Relaxed structures from a DFT study of In on Al's site near the interface of amorphous Al2O3 on amorphous InGa3Zn2O8

They can include metastable forms and reference structures, such as a clean host or a free molecule. Learned potentials proposed many of the starting structures, and made any amorphous part.

A periodic cell (Al51Ga30In11O158Zn20), relaxed in r2SCAN:
270
Lattice="11 0 0 0 11 0 0 0 25.3497" pbc="T T T"
O 7.919 9.55 0.235
Ga 8.24 3.914 0.283
O 0.205 9.949 0.318
In 2.492 4.007 0.527
Zn 3.525 0.752 0.701
Ga 5.46 5.626 0.681
Zn 7.671 0.479 0.864
Ga 9.554 9.115 1.012
O 3.624 5.664 1.143
O 5.828 7.49 1.068
In 10.889 6.168 1.238
Ga 3.149 7.478 1.153
O 5.793 3.038 1.264
O 8.905 5.411 1.263
O 1.326 7.766 1.263
O 8.886 2.751 1.621
O 2.892 2.342 1.707
O 3.234 10.149 1.732
Zn 10.845 2.846 1.777
O 0.33 0.947 1.854
Zn 1.363 10.017 1.961
O 6.264 0.241 2.21
O 8.961 10.556 2.242
O 0.772 4.462 2.318
O 9.798 7.786 2.368
O 5.947 5.514 2.642
Ga 5.971 1.974 2.654
Zn 8.24 6.385 2.837
O 3.85 7.904 2.821
Ga 5.604 7.302 3.151
Ga 10.232 0.371 3.287
Zn 8.566 3.64 3.269
Ga 2.771 2.022 3.488
O 7.28 7.942 3.452
Ga 3.802 9.864 3.465
In 7.261 9.975 3.561
O 0.331 9.832 3.663
Zn 4.793 4.549 3.769
O 4.595 2.504 3.885
O 0.986 6.725 3.912
O 7.203 2.378 3.998
Ga 10.719 8.05 3.964
O 2.771 0.335 4.111
Ga 1.257 4.827 4.078
O 9.969 1.904 4.309
O 8.707 5.174 4.329
Zn 2.847 7.114 4.432
O 5.357 9.847 4.446
O 1.681 2.933 4.603
O 3.117 5.139 4.63
O 8.674 10.706 4.975
O 5.012 7.228 5.068
O 2.9 8.934 5.099
Zn 1.563 10.34 5.171
Ga 8.303 1.539 5.272
Ga 5.513 2.466 5.543
O 5.912 4.279 5.557
O 10.064 8.001 5.658
O 0.538 4.722 5.844
Zn 10.711 2.94 5.863
Ga 4.596 8.861 5.968
O 6.667 1.182 6.208
In 7.816 4.992 6.232
Zn 4.832 5.845 6.325
O 8.769 2.884 6.542
In 2.465 3.859 6.503
Zn 10.755 6.336 6.604
O 4.068 2.437 6.729
In 9.135 9.562 6.712
O 0.527 10.31 6.739
O 4.54 10.45 7.027
O 7.097 9.16 7.212
O 0.963 2.46 7.441
Ga 6.316 10.802 7.42
O 9.196 5.763 7.512
O 1.357 7.05 7.475
O 6.316 6.02 7.604
Zn 1.53 0.601 7.745
O 3.679 5.094 7.71
O 4.226 8.046 7.789
Ga 0.866 8.738 7.775
O 8.843 0.241 8.106
Ga 4.447 1.903 8.437
In 8.02 2.207 8.489
O 10.129 8.834 8.49
O 6.117 1.148 8.75
Zn 2.91 6.699 8.676
Ga 3.868 9.769 8.69
In 6.192 7.814 8.754
O 3.136 0.74 8.893
Ga 5.425 4.827 8.879
O 2.036 9.517 8.912
O 7.113 4.003 9.041
Ga 0.368 2.733 9.199
Zn 8.776 5.111 9.252
O 9.649 3.219 9.54
O 4.501 3.294 9.637
O 5.497 9.679 9.648
O 0.242 0.882 9.743
O 1.615 3.955 9.809
Ga 9.591 10.928 9.801
O 4.864 6.289 9.934
Ga 9.508 7.891 9.921
O 7.779 7.325 9.985
Zn 1.9 0.025 10.347
O 10.042 6.215 10.418
Zn 6.311 0.214 10.576
O 8.213 0.995 10.587
O 2.107 6.917 10.596
Ga 3.089 3.34 10.793
O 9.804 9.462 10.997
In 0.757 5.39 11.172
O 3.013 9.8 11.303
O 2.471 1.743 11.492
In 9.179 2.584 11.659
Ga 4.465 6.338 11.729
Zn 7.882 6.284 11.711
Ga 2.211 8.282 11.853
O 5.324 1.027 12.046
O 0.034 3.513 12.044
O 3.547 4.66 12.024
O 8.214 4.432 12.122
O 6.107 6.86 12.402
Zn 3.675 0.183 12.483
Ga 1.076 1.554 12.742
O 10.303 1.055 12.808
Ga 9.878 9.092 12.839
O 3.517 7.454 12.93
O 8.539 7.802 12.978
O 0.665 8.332 12.986
O 0.687 5.645 13.285
Ga 6.198 1.871 13.377
O 1.972 0.054 13.461
Ga 6.768 8.221 13.494
O 8.041 2.1 13.615
O 5.998 3.677 13.667
Zn 4.105 4.111 13.748
O 6.603 10.014 13.737
Al 0.189 4.051 13.802
Al 7.858 4.064 13.809
O 1.407 2.777 14.025
Al 0.747 7.066 14.264
O 9.745 10.018 14.424
Ga 9.479 0.935 14.561
O 9.579 3.991 14.554
Al 3.77 7.479 14.738
O 7.536 5.577 14.782
O 4.225 5.692 14.999
O 5.551 1.353 15.092
O 5.782 7.599 15.054
O 3.392 9.268 15.064
Al 2.041 10.466 15.085
O 2.137 6.81 15.269
O 10.385 7.298 15.327
Al 6.517 10.837 15.264
O 3.337 3.423 15.511
Al 5.904 5.775 15.584
Al 8.82 6.506 15.678
Al 1.553 2.493 15.799
O 8.107 0.35 15.888
O 10.617 1.879 15.882
O 0.866 4.281 15.864
Al 2.567 5.129 15.865
Al 9.992 9.01 15.937
O 2.368 0.922 16.027
O 8.301 8.219 16.05
O 0.736 9.663 16.015
Al 4.853 2.69 16.138
Al 9.947 3.573 16.335
O 5.889 4.116 16.453
O 5.776 9.812 16.464
Al 6.615 8.216 16.672
Al 4.118 9.338 16.685
O 8.224 2.858 16.885
O 9.119 5.191 16.87
O 6.784 6.37 17.13
O 4.182 7.65 17.081
Al 7.455 4.416 17.244
Al 8.083 1.206 17.438
O 4.419 1.938 17.634
O 2.688 5.289 17.619
Al 1.257 9.632 17.731
O 3.027 10.181 17.667
O 1.672 2.56 17.755
Al 2.798 1.015 17.893
O 10.27 9.128 18.064
O 10.453 3.473 18.176
Al 2.98 6.965 18.169
O 1.52 7.964 18.182
O 6.65 0.623 18.315
Al 1.322 4.319 18.386
O 6.916 8.572 18.4
O 9.447 0.787 18.489
Al 0.032 1.782 18.498
O 1.028 0.2 18.556
O 0.264 5.753 18.582
Al 7.357 6.889 18.841
Al 9.605 5.062 18.888
Al 10.863 7.473 18.861
O 7.705 4.709 18.968
O 9.099 6.874 19.015
Al 5.229 1.571 19.184
Al 6.486 10.092 19.343
Al 9.506 10.207 19.363
O 3.518 0.93 19.649
O 3.516 6.786 19.835
O 4.944 9.314 19.895
O 6.062 6.368 19.965
O 5.982 2.961 20.085
O 1.965 4.21 20.132
O 0.573 1.879 20.204
Al 6.469 4.658 20.304
O 7.999 9.93 20.275
Al 1.093 0.136 20.458
O 5.826 0.525 20.615
O 9.945 4.766 20.624
O 0.249 7.666 20.587
O 2.258 9.732 20.627
Al 4.981 7.708 20.71
O 10.526 10.343 20.75
Al 3.91 10.524 20.713
Al 2.952 5.498 20.912
Al 1.274 3.015 21.299
Al 10.955 6.083 21.408
Al 6.606 1.918 21.487
Al 1.807 8.176 21.572
O 4.387 4.79 21.663
O 7.44 4.704 21.781
O 6.439 8.096 21.828
O 1.698 6.246 21.902
O 8.328 2.231 21.986
O 3.686 8.024 22.024
Al 7.629 9.403 21.955
Al 9.152 4.065 22.144
O 1.102 0.403 22.245
O 2.692 2.507 22.316
O 0.113 3.63 22.453
O 3.982 10.947 22.506
Al 10.692 10.2 22.575
O 9.807 6.15 22.712
O 9.19 9.06 22.706
Al 4.146 3.438 22.763
O 5.645 2.489 22.857
O 7.115 10.952 22.873
Al 2.533 0.854 23.075
In 6.586 5.958 23.112
O 0.873 8.848 23.055
Al 8.432 1.196 23.454
Al 9.322 7.529 23.616
Al 5.42 10.862 23.6
Al 4.194 7.987 23.695
O 10.005 0.45 23.846
O 9.207 3.929 24.025
O 4.922 6.467 24.137
Al 10.971 3.905 24.162
O 7.701 7.276 24.235
O 5.426 9.198 24.205
O 4.039 3.519 24.512
O 2.07 0.592 24.716
O 7.548 1.865 24.831
O 2.849 8.215 24.778
Al 1.031 8.478 24.849
O 5.06 0.933 24.911
Al 5.721 2.647 24.859
O 6.594 4.548 24.889
O 0.92 5.136 24.981
O 10.321 7.729 25.039
O 0.39 2.569 25.195
Al 6.687 8.379 25.186
Al 0.359 0.771 25.25

A periodic cell (Al51Ga30In11O158Zn20, charge +2), relaxed in r2SCAN:
270
Lattice="11 0 0 0 11 0 0 0 25.3497" pbc="T T T"
O 8.05 9.694 0.108
Ga 8.267 3.827 0.197
O 0.232 9.938 0.317
In 2.356 3.859 0.545
Ga 5.257 5.108 0.609
Zn 3.571 0.671 0.705
Zn 7.825 0.588 0.886
Ga 9.578 9.114 0.982
O 5.76 3.201 1.215
O 8.895 5.309 1.193
In 10.833 6.132 1.239
Ga 3.005 7.266 1.208
O 3.52 5.483 1.254
O 1.243 7.733 1.32
O 6.086 8.24 1.454
O 8.841 2.665 1.593
O 2.94 2.255 1.711
O 3.217 10.097 1.733
Zn 10.795 2.784 1.799
O 0.325 0.918 1.877
Zn 1.348 9.983 1.967
O 6.281 0.401 2.132
O 0.713 4.404 2.312
O 8.982 10.546 2.254
O 9.666 7.754 2.353
O 5.89 5.691 2.523
Ga 5.969 2.111 2.619
Zn 8.043 6.244 2.643
O 7.096 8.1 2.564
O 3.72 7.776 2.84
Ga 10.244 0.341 3.348
Zn 8.63 3.615 3.266
Ga 5.447 7.362 3.341
Ga 3.765 9.786 3.443
Ga 2.803 1.978 3.497
In 7.238 10.136 3.466
O 0.342 9.786 3.682
O 4.599 2.578 3.845
Zn 4.778 4.639 3.759
O 0.854 6.667 3.895
Ga 10.613 8.02 3.93
O 7.217 2.425 3.958
Ga 1.23 4.766 4.064
O 2.873 0.298 4.163
O 8.559 5.239 4.231
O 5.425 9.501 4.214
O 9.948 1.922 4.317
Zn 2.626 7.111 4.52
O 1.722 2.923 4.583
O 3.089 5.209 4.626
O 8.673 10.701 4.916
O 2.988 8.877 5.102
O 5.288 7.162 5.176
Zn 1.621 10.297 5.187
Ga 8.253 1.537 5.263
Ga 5.482 2.472 5.527
O 5.879 4.292 5.5
O 9.896 7.957 5.591
O 0.479 4.685 5.809
Zn 10.628 2.934 5.939
Ga 4.687 8.782 6.004
O 6.582 1.078 6.052
In 7.763 5.024 6.196
Zn 4.767 5.775 6.38
O 8.677 2.875 6.539
In 2.403 3.842 6.52
Zn 10.717 6.338 6.561
O 4.048 2.462 6.702
In 9.099 9.547 6.697
O 0.493 10.281 6.683
O 4.55 10.418 6.922
O 7.041 9.129 7.111
O 1.361 7.078 7.321
O 0.93 2.448 7.436
Ga 6.308 10.794 7.437
O 9.18 5.71 7.465
O 6.285 5.96 7.631
O 3.572 5.098 7.709
Zn 1.453 0.567 7.769
O 4.225 8.025 7.787
Ga 0.842 8.729 7.758
O 8.789 0.216 8.088
Ga 4.427 1.939 8.412
O 10.108 8.796 8.446
In 8.038 2.235 8.54
Ga 3.856 9.795 8.619
O 6.122 1.22 8.668
Zn 2.851 6.691 8.663
O 3.152 0.727 8.832
In 6.186 7.802 8.754
O 2.023 9.538 8.854
Ga 5.486 4.825 8.98
Ga 0.394 2.74 9.221
O 7.153 4.017 9.168
Zn 8.798 5.134 9.252
O 9.681 3.231 9.539
O 5.55 9.768 9.495
O 4.498 3.31 9.625
O 0.259 0.862 9.677
O 1.634 3.972 9.798
Ga 9.586 10.944 9.787
Ga 9.507 7.913 9.929
O 4.882 6.304 9.953
O 7.78 7.338 9.968
Zn 1.938 0.046 10.339
O 10.053 6.232 10.385
Zn 6.31 0.272 10.538
O 2.063 6.946 10.532
O 8.223 1.035 10.555
Ga 3.096 3.362 10.806
O 9.822 9.487 10.971
In 0.754 5.404 11.173
O 3.061 9.796 11.246
O 2.475 1.743 11.453
In 9.206 2.61 11.677
Zn 7.911 6.303 11.724
Ga 4.517 6.34 11.757
Ga 2.229 8.29 11.812
O 5.345 1.045 12.026
O 0.069 3.528 12.041
O 3.581 4.671 12.027
O 8.257 4.46 12.131
O 6.144 6.891 12.41
Zn 3.714 0.165 12.47
Ga 1.11 1.555 12.746
O 10.335 1.061 12.788
Ga 9.914 9.122 12.828
O 3.529 7.465 12.898
O 8.57 7.839 12.95
O 0.694 8.348 12.957
O 0.718 5.663 13.275
O 2.018 0.05 13.443
Ga 6.225 1.887 13.367
Ga 6.81 8.255 13.504
O 8.072 2.112 13.602
O 6.031 3.695 13.65
O 6.629 10.047 13.733
Al 0.235 4.067 13.814
Zn 4.136 4.119 13.759
Al 7.891 4.084 13.815
O 1.457 2.786 14.013
Al 0.779 7.088 14.251
O 9.781 10.041 14.415
Ga 9.511 0.956 14.559
O 9.615 4 14.55
Al 3.795 7.495 14.707
O 7.571 5.596 14.791
O 4.259 5.717 14.99
O 5.583 1.381 15.085
O 5.811 7.625 15.054
O 3.425 9.274 15.06
Al 2.076 10.477 15.079
O 2.169 6.833 15.259
O 10.415 7.322 15.31
Al 6.549 10.867 15.264
O 3.372 3.447 15.52
Al 5.936 5.803 15.591
Al 8.857 6.528 15.683
Al 1.598 2.51 15.793
O 0.903 4.3 15.84
O 8.143 0.37 15.89
O 10.66 1.894 15.872
Al 2.6 5.157 15.872
Al 10.025 9.031 15.925
O 2.404 0.933 16.021
O 8.333 8.243 16.044
O 0.771 9.675 16.012
Al 4.89 2.713 16.141
Al 9.991 3.587 16.331
O 5.926 4.141 16.454
O 5.805 9.843 16.462
Al 6.644 8.249 16.667
Al 4.152 9.348 16.68
O 8.268 2.877 16.879
O 9.171 5.212 16.872
O 6.83 6.398 17.136
O 4.241 7.673 17.124
Al 7.5 4.436 17.232
Al 8.125 1.227 17.441
O 4.451 1.956 17.634
O 2.726 5.316 17.63
Al 1.292 9.641 17.727
O 3.068 10.193 17.671
O 1.715 2.575 17.758
Al 2.834 1.025 17.886
O 10.311 9.142 18.075
O 10.502 3.489 18.178
Al 3.031 6.987 18.199
O 1.564 7.98 18.203
O 6.69 0.658 18.334
Al 1.381 4.332 18.411
O 6.952 8.618 18.396
O 9.486 0.802 18.5
Al 0.076 1.796 18.504
O 1.071 0.206 18.564
O 0.318 5.764 18.631
Al 7.399 6.94 18.829
Al 9.65 5.075 18.878
Al 10.906 7.493 18.875
O 7.764 4.705 18.959
O 9.139 6.89 19.017
Al 5.255 1.611 19.185
Al 6.528 10.125 19.352
Al 9.543 10.218 19.368
O 3.55 0.939 19.657
O 3.549 6.821 19.887
O 6.121 6.402 19.976
O 5.035 9.319 20.007
O 5.961 3.038 20.101
O 0.635 1.89 20.209
O 2.049 4.222 20.164
Al 6.571 4.703 20.287
O 8.03 9.924 20.297
Al 1.145 0.138 20.456
O 5.858 0.584 20.627
O 9.957 4.78 20.627
O 0.27 7.694 20.61
O 2.321 9.724 20.668
Al 3.958 10.547 20.725
Al 5.021 7.695 20.777
O 10.567 10.358 20.757
Al 2.973 5.541 20.968
Al 1.332 3.022 21.305
Al 10.961 6.103 21.403
Al 6.601 1.994 21.472
Al 1.842 8.175 21.602
O 7.449 4.736 21.817
O 4.387 4.929 21.841
O 1.694 6.267 21.932
O 6.488 8.034 21.95
O 8.322 2.238 21.976
Al 7.666 9.387 21.963
Al 9.168 4.087 22.132
O 3.752 7.955 22.146
O 1.145 0.412 22.249
O 2.728 2.539 22.39
O 0.163 3.644 22.437
O 4.017 10.953 22.52
Al 10.736 10.204 22.569
O 9.81 6.142 22.722
O 9.23 9.055 22.711
Al 4.154 3.503 22.817
O 5.629 2.511 22.862
O 7.137 10.915 22.9
Al 2.57 0.855 23.082
O 0.914 8.859 23.084
In 6.601 6.012 23.175
Al 8.454 1.175 23.417
Al 9.346 7.529 23.618
Al 5.443 10.874 23.604
O 10.043 0.474 23.844
Al 4.223 7.965 23.834
O 9.258 3.879 23.992
Al 0.006 3.906 24.134
O 7.754 7.294 24.342
O 5.414 9.236 24.295
O 4.107 3.673 24.586
O 5.126 6.615 24.569
O 2.105 0.588 24.725
O 7.565 1.888 24.791
Al 5.789 2.63 24.772
O 6.643 4.459 24.756
O 5.068 0.974 24.9
O 2.825 8.084 24.86
Al 1.031 8.449 24.858
O 0.912 5.141 24.99
O 10.336 7.714 25.045
Al 0.391 0.757 25.237
O 0.454 2.579 25.212
Al 6.793 8.519 25.161

A periodic cell (Al51Ga30In11O158Zn20, charge +1, net moment 1 μB), relaxed in r2SCAN:
270
Lattice="11 0 0 0 11 0 0 0 25.3497" pbc="T T T"
Ga 8.336 3.921 0.275
O 7.822 9.432 0.277
O 0.262 9.91 0.313
In 2.471 3.877 0.423
O 5.466 7.108 0.383
Zn 3.574 0.677 0.693
Zn 7.563 0.377 0.771
Ga 5.472 5.209 0.994
Ga 3.392 7.316 0.983
Ga 9.547 9.105 0.96
O 3.617 5.447 1.174
O 8.905 5.498 1.155
In 10.952 6.185 1.248
O 1.487 7.714 1.194
O 5.706 3.192 1.265
O 2.956 2.285 1.68
O 8.939 2.845 1.663
O 3.268 10.09 1.719
O 0.342 0.981 1.811
Zn 10.886 2.856 1.768
Zn 1.418 9.694 1.928
O 6.233 0.349 2.205
O 8.969 10.575 2.163
O 0.75 4.469 2.33
O 9.836 7.805 2.343
Ga 5.997 2.086 2.656
O 3.936 7.804 2.742
O 5.96 5.567 2.785
Zn 8.264 6.429 2.767
O 7.179 8.03 2.944
Ga 10.271 0.369 3.215
Zn 8.639 3.707 3.318
Ga 5.595 7.322 3.417
Ga 3.841 9.861 3.44
Ga 2.798 2.012 3.464
In 7.271 10.016 3.479
O 0.365 9.821 3.623
O 4.612 2.55 3.888
Zn 4.755 4.582 3.904
O 0.917 6.716 3.868
O 7.248 2.457 3.962
Ga 10.682 8.068 3.978
O 2.86 0.338 4.127
Ga 1.246 4.811 4.083
O 9.991 1.869 4.307
O 8.658 5.285 4.319
Zn 2.761 7.137 4.287
O 5.406 9.709 4.387
O 1.736 2.953 4.583
O 3.089 5.227 4.667
O 8.656 10.684 4.923
O 2.944 8.9 5.017
Zn 1.604 10.344 5.141
Ga 8.289 1.528 5.225
O 5.168 7.219 5.213
Ga 5.472 2.458 5.579
O 5.883 4.271 5.615
O 9.99 7.995 5.645
O 0.498 4.7 5.829
Zn 10.678 2.911 5.891
Ga 4.585 8.847 6
O 6.626 1.128 6.103
In 7.784 5.007 6.242
Zn 4.771 5.833 6.424
O 8.724 2.879 6.508
In 2.416 3.856 6.541
Zn 10.732 6.332 6.601
O 4.034 2.442 6.75
In 9.114 9.584 6.702
O 0.541 10.296 6.688
O 4.51 10.448 6.997
O 7.078 9.169 7.208
O 0.944 2.449 7.445
Ga 6.289 10.81 7.397
O 9.181 5.747 7.507
O 1.326 7.065 7.455
O 6.295 6.007 7.655
Zn 1.5 0.576 7.78
O 3.607 5.089 7.753
O 4.197 8.053 7.806
Ga 0.844 8.75 7.776
O 8.863 0.266 8.072
Ga 4.44 1.928 8.462
In 8.039 2.217 8.491
O 10.109 8.874 8.492
O 6.125 1.176 8.7
Zn 2.87 6.706 8.694
Ga 3.848 9.796 8.695
In 6.178 7.827 8.778
O 3.147 0.75 8.913
O 2.009 9.564 8.893
Ga 5.46 4.832 8.96
O 7.135 4.001 9.095
Ga 0.378 2.74 9.221
Zn 8.788 5.12 9.269
O 9.656 3.222 9.53
O 5.494 9.717 9.618
O 0.255 0.88 9.72
O 4.514 3.305 9.67
O 1.633 3.964 9.802
Ga 9.606 10.918 9.772
Ga 9.505 7.916 9.934
O 4.866 6.301 9.964
O 7.778 7.345 9.992
Zn 1.91 0.062 10.386
O 10.054 6.235 10.39
Zn 6.315 0.238 10.567
O 8.223 0.989 10.558
O 2.085 6.954 10.579
Ga 3.092 3.359 10.823
O 9.825 9.479 11.002
In 0.765 5.417 11.153
O 3.017 9.812 11.302
O 2.47 1.767 11.527
In 9.164 2.572 11.657
Zn 7.896 6.301 11.73
Ga 4.49 6.342 11.766
Ga 2.216 8.295 11.864
O 5.336 1.038 12.046
O 0.029 3.52 11.979
O 3.545 4.677 12.049
O 8.26 4.452 12.135
O 6.127 6.874 12.415
Zn 3.703 0.172 12.506
O 10.325 1.091 12.837
Ga 1.106 1.567 12.81
O 3.524 7.466 12.93
Ga 9.895 9.103 12.851
O 8.552 7.823 12.973
O 0.677 8.334 12.996
O 0.66 5.65 13.278
Ga 6.199 1.886 13.39
O 2.003 0.074 13.493
Ga 6.785 8.236 13.516
O 8.048 2.118 13.61
O 6.01 3.698 13.636
Al 0.119 4.053 13.694
O 6.608 10.033 13.732
Zn 4.118 4.114 13.776
Al 7.859 4.08 13.816
O 1.352 2.851 14.075
Al 0.751 7.062 14.276
O 9.775 10.026 14.437
Ga 9.492 0.943 14.586
O 9.598 4.005 14.576
Al 3.782 7.489 14.742
O 7.545 5.591 14.784
O 4.24 5.703 15.006
O 5.553 1.367 15.105
O 5.79 7.608 15.057
O 3.405 9.274 15.069
Al 2.057 10.475 15.123
O 2.149 6.804 15.265
O 10.391 7.292 15.34
Al 6.523 10.847 15.266
O 3.348 3.427 15.529
Al 5.916 5.783 15.596
Al 8.819 6.512 15.705
Al 1.562 2.517 15.848
O 8.114 0.368 15.877
O 10.622 1.892 15.914
Al 2.612 5.149 15.908
Al 10.015 9.008 15.947
O 2.386 0.94 16.045
O 0.76 9.654 16.041
O 0.93 4.291 16.103
O 8.31 8.228 16.058
Al 4.846 2.679 16.19
Al 9.932 3.574 16.362
O 5.882 4.116 16.453
O 5.79 9.814 16.457
Al 6.621 8.219 16.692
Al 4.136 9.35 16.688
O 8.202 2.863 16.902
O 9.093 5.186 16.889
O 6.767 6.377 17.143
O 4.211 7.67 17.103
Al 7.425 4.413 17.284
Al 8.069 1.206 17.44
O 4.422 1.937 17.699
O 2.764 5.325 17.66
O 3.038 10.181 17.675
O 1.687 2.542 17.8
Al 1.279 9.623 17.772
Al 2.816 1.008 17.941
O 10.307 9.124 18.066
O 10.425 3.476 18.184
Al 1.294 4.35 18.243
Al 3.034 6.991 18.216
O 1.55 7.952 18.224
O 6.64 0.585 18.284
O 6.926 8.566 18.412
O 1.011 0.223 18.54
O 9.455 0.801 18.462
Al 0.031 1.805 18.471
O 0.246 5.765 18.535
Al 9.59 5.083 18.873
Al 7.353 6.877 18.876
Al 10.859 7.463 18.857
O 7.642 4.769 18.999
O 9.099 6.887 18.999
Al 5.264 1.499 19.241
Al 9.561 10.233 19.319
Al 6.519 10.08 19.355
O 3.587 0.805 19.712
O 3.581 6.799 19.895
O 4.968 9.273 19.902
O 6.074 2.912 20.067
O 1.917 4.247 20.076
O 6.157 6.449 20.135
O 0.532 1.902 20.203
O 8.079 9.951 20.208
Al 1.034 0.185 20.433
Al 6.375 4.659 20.369
O 2.062 9.726 20.447
O 6.026 0.493 20.638
O 9.941 4.782 20.603
O 0.201 7.624 20.6
Al 3.749 10.29 20.785
O 10.484 10.399 20.777
Al 2.987 5.444 20.851
Al 4.961 7.639 20.886
Al 1.276 3.054 21.236
Al 6.741 1.912 21.45
O 4.445 4.562 21.4
Al 0.019 6.021 21.416
Al 1.714 8.22 21.498
O 6.305 8.707 21.69
O 7.443 4.646 21.808
O 1.791 6.285 21.87
O 3.528 8.559 21.881
Al 7.761 9.707 21.919
O 8.448 2.264 21.979
Al 9.173 4.071 22.094
O 1.127 0.392 22.232
O 2.669 2.523 22.287
O 0.174 3.729 22.415
O 4.005 0.053 22.483
Al 4.2 3.335 22.63
Al 10.719 10.245 22.594
O 9.864 6.125 22.734
O 4.956 6.8 22.665
O 9.209 9.133 22.727
O 5.724 2.433 22.835
O 7.238 0.108 22.95
O 0.851 8.851 23.038
Al 2.538 0.886 23.054
In 6.572 5.761 23.245
Al 8.541 1.365 23.524
Al 9.34 7.548 23.549
Al 4.176 8.167 23.465
Al 5.472 10.968 23.522
O 10.064 0.511 23.913
O 9.256 3.829 24.004
O 7.643 7.331 24
Al 0.023 3.941 24.128
O 5.414 9.278 24.142
O 4.106 3.563 24.388
O 2.898 8.027 24.628
O 2.127 0.579 24.703
Al 5.751 2.661 24.812
Al 1.077 8.413 24.795
O 5.134 0.952 24.932
O 7.576 1.939 24.911
O 6.614 4.51 24.899
O 0.944 5.169 24.97
O 10.312 7.73 25.016
Al 6.607 8.303 25.066
O 0.532 2.608 25.161
Al 0.433 0.762 25.288
